Cd5OS4 (I-4m2); HSE06 with spin–orbit coupling; intrinsic Seebeck coefficient at 900 K: -759 μV K⁻¹
SnSe2 on BiTeCl; r2SCAN+rVV10 with HSE06 band edges; conduction band offset (SnSe2 relative to BiTeCl): 0.789 eV
Cu3TaS4(110)/Sb2Se3(101) stack; r2SCAN+rVV10; separation work: 0.37 J m⁻²
Ba2Pd6AuBi (R-3); r2SCAN; principal component of the electric field gradient at the gold site: 44.2 ×10²¹ V/m²; EFG asymmetry (Au): 0.00; absolute value of the nuclear quadrupole coupling constant of gold: 584 MHz; max. NQR freq. (Au): 292 MHz
Li4GeIrO6 (C2); r2SCAN; principal component of the electric field gradient at the iridium site: -30.3 ×10²¹ V/m²; EFG asymmetry (Ir): 0.26
Sc3Ni2Ir (P-3m1), 193Ir Mössbauer spectrum; r2SCAN; ΔEQ(Ir): -0.16 mm/s; principal component of the electric field gradient at the iridium site: -1.02 ×10²¹ V/m²; EFG asymmetry (Ir): 0.00
amorphous Al0.9Ga0.1O1.5/InGaP2 heterojunction; r2SCAN (remark: a learned potential made the glass; this method failed its lab check); insulator density: 3.172 g/cc; ε∞ of the gate dielectric: 2.747
Co3AuAl4 (P4/mmm); r2SCAN; principal component of the electric field gradient at the gold site: 5.63 ×10²¹ V/m²; EFG asymmetry (Au): 0.00; absolute value of the nuclear quadrupole coupling constant of gold: 74.4 MHz; max. NQR freq. (Au): 37.2 MHz
K2RaIrO4 (I-4m2); r2SCAN; principal component of the electric field gradient at the iridium site: 55.8 ×10²¹ V/m²; EFG asymmetry (Ir): 0.00; absolute value of the nuclear quadrupole coupling constant of iridium: 1101 MHz; max. NQR freq. (Ir): 550 MHz
Ta6MnIn (Pm-3); r2SCAN; mean spins by Hirshfeld partitioning (Mn): 3.03 μB
ErBiGeO5 (Pbca); HSE06 (remark: 4f levels left out); calculated E_gap with SO coupling: 4.50 eV; calculated smallest same-k valence-to-conduction gap with SOC: 4.56 eV
CaCrO4 (I41/amd), O vacancy; r2SCAN with HSE06 band edges (remark: further charges may be stable); no. of unpaired electrons for defect charge +2: 0.00
CuAlOTe (P4/nmm); r2SCAN; energy above the convex hull: 461 meV atom⁻¹; cohesive energy of the solid: 4.23 eV per atom; density of states at the Fermi level: 0.23 per eV per atom; γ_bare: 2.20 mJ/(mol K²); ρ_calc: 6.12 g/cc; E_form (SOC): -1.074 eV per atom
AgMgIrF6 (P-31c); r2SCAN; principal component of the electric field gradient at the iridium site: -3.60 ×10²¹ V/m²; EFG asymmetry (Ir): 0.00; absolute value of the nuclear quadrupole coupling constant of iridium: 71.1 MHz; max. NQR freq. (Ir): 35.5 MHz
monoclinic FeAsO4 (P21/c); r2SCAN with spin–orbit coupling; Fe orbital moment for magnetization along [1 0 −0.32]: 0.015 μB; orbital magnetic moment of iron with spins along the b axis: 0.014 μB
V3Ni4Pt (I4/mmm); r2SCAN; principal component of the electric field gradient at the platinum site: -10.0 ×10²¹ V/m²; EFG asymmetry (Pt): 0.03
RbCr5O8 (C2/m); r2SCAN with spin–orbit coupling; magnetic anisotropy energy density: 0.0048 MJ/m³; magnetocrystalline energy: 0.0010 meV per magnetic atom
ZrGeTe (P4/nmm); HSE06 with spin–orbit coupling; intrinsic Seebeck coefficient at 300 K: 1 μV K⁻¹; intrinsic Seebeck coefficient at 600 K: 0 μV K⁻¹; intrinsic Seebeck coefficient at 900 K: 2 μV K⁻¹
MnIrCl6 (C2); r2SCAN+U+rVV10; Ir-projected spin moment magnitude from a calculation with spin-orbit coupling: 0.23 μB
Na3Ir(NO2)6 (R-3m); r2SCAN; principal component of the electric field gradient at the iridium site: -0.96 ×10²¹ V/m²; EFG asymmetry (Ir): 0.00; absolute value of the nuclear quadrupole coupling constant of iridium: 18.9 MHz; max. NQR freq. (Ir): 9.47 MHz; EFG asymmetry (N): 0.23
W2Co21B6 (Fm-3m); r2SCAN; lowest plasmon excitation energy: 22.27 eV
Bi2O3 (P21/c), interstitial Bi (Bi_i); r2SCAN with HSE06 band edges (remark: further charges may be stable); 300 K emission peak width (FWHM) for capture of a VBM hole by the +1 charge state: 0.48 eV
Mn2(SO4)3 (R-3), absolute temperature 600 K; r2SCAN+U; lattice contribution to the thermal conductivity: 1.4 W/mK; kL (no isotope scattering): 1.4 W/mK; lattice heat diffusivity: 0.49 mm²/s; anharmonic linewidth/frequency (heat-capacity-weighted, %): 4.1
CaLaFeWO6 (P1); r2SCAN; asymptotic Curie temperature: -114 K